## Zr2Ta5NbO12 in P1
SevenNet-0 (machine-learned potential) results
transverse speed of sound in a polycrystal: 2.280 km/s
elastic Debye temperature: 313.8 K

## CeTeH in P63/mmc, #194
PBEsol results
transverse speed of sound in a polycrystal: 2.618 km/s
elastic Debye temperature: 314.8 K